Calculated properties

tetragonal CdGe4Se5 (space group No. 139) by PET-OMat-S (machine-learned potential) (remark: without LO-TO splitting) => highest optical phonon frequency at Γ 155 1/cm